* TiN in Fm-3m, Cr on Ti's site at the top of the slip by 1/2[1-10] on (110): r2SCAN magnetic moment of Cr (on the site nearest the fault plane) 2.66 μB, magnetic moment of Cr (far from the fault) 2.35 μB
* diamond cubic Si in Fd-3m, In on Si's site next to Zn on Si's site, charge 0, spin 1/2, about Cs symmetry, nucleus: Si with 1 Zn at 2.32 Å and 3 Si at 2.33 to 2.36 Å, 4.07 Å from the atom with the most spin: DD-PBE0 on HSE06 geometries (remark: the cell is far too small for this state) net spin on the atom (in its Voronoi cell) 0.003 electrons
* substitutional F at the O site in amorphous In2O3, at an O site originally bonded to In at 2.12 Å, In at 2.15 Å, In at 2.17 Å, In at 2.47 Å, Fermi level at the conduction band minimum, against ½F2 and ½O2: HISS (remark: a learned potential made the glass; not checked against measurements; one site in one model) formation energy (charge +1) -1.29 eV
* amorphous indium-gallium oxide (1:1 In:Ga), Ga atom (neighbours O at 1.82, 1.84, 1.86 and 2.20 Å; nearest metal Ga at 2.89 Å; 2.19 Å from the defect) at an O vacancy (charge +1; the missing O was bonded to 3 Ga; nearest metals Ga at 1.9 Å, Ga at 2.2 Å, Ga at 2.2 Å, Ga at 3.3 Å and In at 3.3 Å): LAK on r²SCAN geometries (remark: not checked against measurements; a learned potential made the glass; it may ionize in a larger cell; the isotropic part lacks core polarization; this form is never the stable one in HSE06) isotropic ⁶⁹Ga hyperfine coupling 190 MHz, principal ⁶⁹Ga hyperfine value (smallest in size) 180 MHz, principal ⁶⁹Ga hyperfine value (middle in size) 181 MHz, principal ⁶⁹Ga hyperfine value (largest in size) 209 MHz